Simulation summary

amorphous SiO$_2$ film surface with an areal OH density of 4.1/nm², reaction O-H* + Mo(NtBu)2(NMe2)2 → O-Mo(NtBu)2(NMe2)* + HNMe2 (Mo(NtBu)2(NMe2)2 = bis(tert-butylimido)bis(dimethylamido)molybdenum) at a full inhibitor layer of butylphosphonic acid (bound by BuPO3H2 + OH* → PC4H10O3* + H2O; 3.4 per nm²), less one molecule per cell,, cell footprint 1.45 nm²
functional: HSE06-D3(BJ)//r2SCAN+rVV10
remark: not checked against measurements; a lower path may exist; one patch of a glass that a learned potential made; the slab has a lower form
ΔE‡ relative to the separated reactants: -0.12 eV
activation energy from the adsorbed state: 0.96 eV